Calculated properties

1. NbRb3PoSe3 [R3m]: r²SCAN shifted to the HSE06 gap + SOC refractive index perpendicular to the c axis at 589 nm 2.62, refractive index along the c axis at 589 nm 2.92